At the r2SCAN+rVV10 level, Rb3YBi2S6 [C2/m] shows an electron effective mass along the a axis of 0.42 m_e, an electron effective mass me* along the b direction of 0.45 m_e and a me* (⊥ ab) of 6.3 m_e.